[r2SCAN+D4+SOC] triclinic In4GaP2Sb3 (space group No. 1), Zn incorporated on the In sublattice (site 1 of 4), 1-in-16 replacement (remark: doubtful: it includes the strain energy of another functional's geometry): substitutional energy = 0.30 eV
[DFT (PBEsol)] hexagonal LaCu4Ga6 (space group No. 187), Cd incorporated on the Ga sublattice (12-fold site), 1-in-18 replacement: substitutional energy = 0.39 eV
[DFT-LDA] CaGeO3 perovskite (space group No. 62), As incorporated on the Ge sublattice, 1-in-8 replacement (remark: doubtful: it includes the strain energy of another functional's geometry): substitutional energy = 2.80 eV
[r2SCAN+SOC] HfGa2-type TiAl2, vanadium incorporated on the Ti sublattice, 1-in-8 replacement (remark: doubtful: it includes the strain energy of another functional's geometry): substitutional energy = 0.76 eV
[r2SCAN+rVV10] monoclinic HfS3 (space group No. 11), Mo incorporated on the Hf sublattice, 1-in-8 replacement: substitutional energy = 3.88 eV
[AM05] tetragonal Si4CGe3 (space group No. 115), P incorporated on the Ge sublattice (site 1 of 2), 1-in-12 replacement (remark: doubtful: it includes the strain energy of another functional's geometry): substitutional energy = -0.50 eV
[DFT (PBEsol)] tetragonal Ba4AgZn (space group No. 123), Al incorporated on the Zn sublattice, 1-in-4 replacement: substitutional energy = 0.08 eV
[r2SCAN+D3(BJ)] 6R-TaS2 (space group R3m), Ce substituting for Ta (site 2 of 2), 1 in 8: substitutional energy = 0.18 eV
[DFT (r2SCAN)] CdHg2Te3 (space group Pm), Zn substituting for Cd (site 1 of 2), 1 in 4: substitutional energy = 0.09 eV
[HSE06+D3(BJ)] TiMo3Se6Te2 (space group Imm2), P substituting for Se (next to 3 Mo), 1 in 12: substitutional energy = 1.41 eV
[DFT (PBEsol)] cubic Ti3Sn (space group No. 221), Cu incorporated on the Ti sublattice, 1-in-24 replacement: substitutional energy = 0.37 eV
[DFT (r2SCAN)] BaSrMg2Bi4 (space group I4mm), As substituting for Bi (site 2 of 3), 1 in 20: substitutional energy = -0.59 eV
[DFT (PBEsol)] hexagonal BaZnSn (space group No. 194), Al incorporated on the Zn sublattice, 1-in-8 replacement: substitutional energy = 0.11 eV
[DFT (PBEsol)] tetragonal MgSc6SnN8 (space group No. 111), C incorporated on the N sublattice (next to 1 Mg and 3 Sc), 1-in-16 replacement: substitutional energy = 4.65 eV
[PET-OMAD-S (machine-learned potential)] Mo3VS4Te4 (space group Pm), Cl substituting for Te (site 3 of 4), 1 in 8 (remark: doubtful: it includes the strain energy of another functional's geometry): substitutional energy = -0.38 eV
[hybrid DFT (HSE06)] rhombohedral In2S3 (space group No. 167), Te incorporated on the S sublattice, 1-in-24 replacement: substitutional energy = 1.07 eV
[DFT (r2SCAN)] CaTi2O4 (space group Cmcm), P substituting for O (next to 2 Ca and 3 Ti), 1 in 24: substitutional energy = 6.76 eV
[DFT-LDA] tetragonal Ba2MgGa7 (space group No. 115), Sn incorporated on the Mg sublattice, 1-in-4 replacement (remark: doubtful: it includes the strain energy of another functional's geometry): substitutional energy = -0.13 eV
[DFT (r2SCAN)] Ca2Nb3O8 (space group C2/m), Sb substituting for Nb (site 2 of 2), 1 in 6 (remark: doubtful): substitutional energy = 4.29 eV
[DFT (r2SCAN)] C40 CrSi2 (space group No. 180), Fe incorporated on the Si sublattice, 1-in-18 replacement: substitutional energy = 1.11 eV
[N12] triclinic SnTiO3 (space group No. 2), Ga incorporated on the Sn sublattice, 1-in-6 replacement: substitutional energy = 0.93 eV
[r2SCAN+D3(BJ)-ATM] Cd6ZnS4Se3 (space group R3m), Sb substituting for S (site 3 of 4), 1 in 12 (remark: doubtful: it includes the strain energy of another functional's geometry): substitutional energy = 2.92 eV
[hybrid DFT (HSE06)] L12 Ni3Si, Mg incorporated on the Ni sublattice, 1-in-24 replacement: substitutional energy = 0.43 eV
[vdW-DF3-opt2] cubic HfZrV4 (space group No. 216), Na incorporated on the Hf sublattice, 1-in-4 replacement: substitutional energy = 2.63 eV
[rev-vdW-DF2] rhombohedral KIrS2 (space group No. 160), Se incorporated on the S sublattice (site 1 of 2), 1-in-14 replacement: substitutional energy = 0.65 eV
[rev-vdW-DF2] monoclinic HfSe3 (space group No. 11), Nb incorporated on the Se sublattice (site 1 of 3), 1-in-24 replacement (remark: doubtful: it includes the strain energy of another functional's geometry): substitutional energy = -0.26 eV
[DFT (r2SCAN)] triclinic Ta2W3S8Se2 (space group No. 1), Sb incorporated on the Ta sublattice (site 2 of 2), 1-in-4 replacement (remark: doubtful: it includes the strain energy of another functional's geometry): substitutional energy = 5.28 eV
[vdW-DF-C09] monoclinic Al5As3Sb2 (space group No. 8), Bi incorporated on the Sb sublattice (site 1 of 2), 1-in-6 replacement (remark: doubtful: it includes the strain energy of another functional's geometry): substitutional energy = 0.58 eV
[hybrid DFT (HSE06)] monoclinic PtNiCu2Al6 (space group No. 8), Ir incorporated on the Pt sublattice, 1-in-4 replacement: substitutional energy = 0.00 eV
[optB88-vdW] orthorhombic NbTe5 (space group No. 63), Ta incorporated on the Nb sublattice, 1-in-6 replacement (remark: doubtful: it includes the strain energy of another functional's geometry): substitutional energy = 0.34 eV
[hybrid DFT (HSE06)] tetragonal Ti2NiB2 (space group No. 127), Mn incorporated on the Ni sublattice, 1-in-8 replacement (remark: doubtful: it includes the strain energy of another functional's geometry): substitutional energy = 1.44 eV
[DFT (r2SCAN)] CoPtGe2 (space group P21/m), Fe substituting for Co, 1 in 8: substitutional energy = 0.73 eV